DFT results

We ran r2SCAN on TlScSiS4 [P21/m] and found that its electron band mass is 1.40 m₀.
When Cs2IrS2 [Immm] is calculated with HSE06, the largest unsigned sphere-projected magnetic moment among iridium sites is 0.55 μ_B and the largest unsigned sphere-projected magnetic moment among sulfur sites is 0.10 μ_B.
We ran r2SCAN+rVV10 on UAs2S6 [P42/m] and found that its ⟨q_Bader⟩(U) is 2.18 e, its ⟨q_Bader⟩(As) is 0.89 e and its ⟨q_Bader⟩(S) is -0.66 e.
When Ca2 In1 Mg1 N1 [P4/mmm] is calculated with r2SCAN, the shear modulus is 40.2 GPa, the Young's modulus is 98.1 GPa, the Poisson ratio (ν) is 0.22, the ρ is 3.62 g/cm³, the hydrostatic bulk modulus is 57.8 GPa and the AU is 0.52.
When the 155Gd Mössbauer spectrum of GdCu3Fe4O12 [Im-3] is calculated with r2SCAN, the isomer shift δ at the Gd site referred to a source embedded in SmPd3 is 0.66 mm/s and the Gd Mössbauer quadrupole coupling constant e²qQ is 0.00 mm/s.
We ran r2SCAN on Cu3 Hf2 In2 Ni1 [P3m1] and found that its L* value is 76, its CIE 1976 a* coordinate is -4, its b* coordinate in CIELAB colour space is 3 and its CIE 1976 a,b chroma is 5.
When Ba4 Co2 I5 S4 [I4/m] is calculated with r2SCAN+rVV10, the magnetic moment is 0.07 μB per atom.
When URh2Zn20 [Fd-3m] is calculated with r2SCAN, the mean atomic volume is 15.2 Å3/atom.
We ran r2SCAN on Cu1 Pd2 Pt4 [C2/m] and found that its (ρλ)_max (worst transport axis) is 12.9 ×10⁻¹⁶ Ω m².
We ran r2SCAN on P4 Rh1 Si4 [P1] and found that its N_4d(EF) of Rh in states/(eV·Rh atom) is 0.69, its N_3p(EF) of Si in states/(eV·Si atom) is 0.23 and its N_3p(EF) of P in states/(eV·P atom) is 0.17.
We ran r2SCAN+rVV10 on La4 P3 Te1 [P63/mmc] and found that its E_form is -1.87 eV atom⁻¹.
When Ce2AcUS8 [Pmmm] is calculated with r2SCAN shifted to the HSE06 gap, the n∞ is 3.12, the optical dielectric constant is 9.72, the refractive index n (λ = 589 nm) is 4.20, the long-wavelength refractive-index anisotropy is 0.101, the birefringence value (Δn) at λ = 589 nm is 0.233 and the direct absorption edge (α = 1 μm⁻¹) is 1.44 eV.